First-principles data

We ran HSE06 on r²SCAN+rVV10 geometries on a freestanding HfO2 membrane with (001) faces and 6 cation layers, derived from the monoclinic P21/c polymorph (with 3 H2O taken up on each face per 26 Å² cell) (remark: the same calculation in r2SCAN+rVV10 missed its lab check) and found that its surface energy (mean of both faces, relative to the crystal and free H2O at 0 K) is -0.30 J/m2 and its energy change from the bare film (per H2O taken up, negative if favorable) is -1.047 eV.